First-principles data

freestanding (-111)-oriented monoclinic HfO2 (P21/c) thin film with a thickness of 6 cation layers, bare, doped with 2 Sm for Hf and 1 O vacancy per 44 Å² cell, dopants in the second cation layer by LDA on r²SCAN+rVV10 geometries (remark: the same calculation in r2SCAN+rVV10 missed its lab check; includes a move of the O vacancy to the surface) => Sm segregation energy relative to the central layer of the film, negative for favorable segregation -0.585 eV per Sm